DFT results

At the rSCAN level, wadsleyite (Mg2SiO4) (space group Imma) (remark: doubtful: it includes the strain energy of another functional's geometry) shows a formation energy of -3.11 eV per atom. As measured, it has a formation enthalpy of -2142 kJ/mol (β, 298 K, assessed from calorimetry and phase equilibria).